The (2 2 1) facet of A15 Mo3Ge was studied in r2SCAN, where its work function Φ equals 4.17 eV. In3AlS6 (I41/amd) was studied in HSE06, where its ΔH_f equals -0.78 eV/atom. The (2 2 1) facet of cubic MoRe2Al (Fm-3m) was studied in r2SCAN, where its specific surface energy equals 2.99 J/m^2. monoclinic Ga2S3 (Cc) was studied in r²SCAN+rVV10, where its calculated smallest direct gap equals 2.34 eV. As measured, it has a band gap of 3.2 eV.